Calculated properties

* perovskite-phase SrTiO<sub>3</sub> with 1 yttrium and 1 tantalum co-substituted for titanium in every 4 formula units, lowest-energy configuration found, zero stress, space group P1, pseudocubic axes with a ≤ b ≤ c: LDA (remark: not checked against measurements; the cell is polar, so this may be a frozen ferroelectric's response; omits the quantum motion that keeps real SrTiO3 non-polar; includes local shifts around the defects) ionic polarization calculated from formal charges 18.5 μC/cm2
* Si, point defect N<sub>Si</sub>, charge state -1: r2SCAN (remark: such values missed their lab check; one k-point can split like atoms by about 0.3 eV; the frozen core may make Si's shifts 10 to 20% too large) mean initial-state Si 2p binding energy shift of 3 atoms at 1.8 Å from the defect centre, relative to the pristine crystal 0.58 eV, Si 2p initial-state CLS (binding-energy scale, perfect-crystal reference) of one atom at a distance of 3.1 Å from the defect centre -1.05 eV, mean initial-state Si 2p binding energy shift of 3 atoms at 3.3 Å from the defect centre, relative to the pristine crystal -0.35 eV, mean initial-state Si 2p binding energy shift of 6 atoms at 3.7 Å from the defect centre, relative to the pristine crystal -0.10 eV, mean initial-state Si 2p binding energy shift of 2 atoms at 3.9 Å from the defect centre, relative to the pristine crystal -0.28 eV, mean initial-state Si 2p binding energy shift of 3 atoms at 4.5 Å from the defect centre, relative to the pristine crystal -0.48 eV